DFT results

formula	symmetry	system	functional	remark	result
a-In-Ga-O (cation ratio In:Ga = 1:1)	-	O atom (neighbours Ga at 1.84 Å (which has 4 O), Ga at 2.01 Å (5 O), In at 2.08 Å (6 O); 2.77 Å from the defect) at an O vacancy (charge +2; the missing O was bonded to 2 In and 1 Ga; nearest metals In at 2.1 Å, In at 2.4 Å, Ga at 2.6 Å, Ga at 3.6 Å and In at 3.7 Å), broadened by 1 eV, energy scale aligned to the experimental peak of ZnO	r2SCAN with half a core hole	not checked against measurements; a learned potential made the glass; includes a lasting rearrangement of the glass	maximum cross-section σ_max of the 1st of 3 O K-edge absorption peaks 1.06 Mb; cross section at the 2nd of 3 maxima in the O K-edge NEXAFS 1.10 Mb; O K-edge NEXAFS cross section at the 3rd of 3 maxima 0.55 Mb
quartz (SiO2)	P3221, No. 154	V_{O}–Al_{Si} complex, charge +1, atom: O with 3 Si at 1.77 to 1.82 Å, 1.8 Å from the defect	r2SCAN	-	QTAIM atomic charge of O in the ground state -1.66 e; change in O Bader charge relative to the perfect crystal -0.04 e
nickel (111) surface with adsorbed CN	-	0.85 nm² of surface per periodic cell	RPBE//rev-vdW-DF2	not checked against measurements; the surface itself rearranges; at best metastable in rev-vdW-DF2	mean energy of formation per adspecies at a surface density of 10.6 nm⁻², relative to CH4(g), NH3(g) and H2(g) 3.53 eV
rutile TiO2–SnO2 with (001) superlattice ordering	-	alternating blocks of 2 and 2 cation planes, no applied stress, P-421m, directions indexed on the ideal rutile cell, taking a ≤ b	r2SCAN+rVV10	this method missed its lab check; undoped rutile TiO2 comes out much too soft	polar soft-mode frequency ωSM along a 99 1/cm; polar soft-mode frequency ωSM along b 99 1/cm; soft-mode frequency (E ∥ c) 354 1/cm; a-axis soft-mode contribution normalized to the a-axis ionic dielectric constant 0.60; relative weight of the soft mode in the phonon part of the permittivity (E ∥ b) 0.60; soft-mode share of the c-axis lattice permittivity 0.54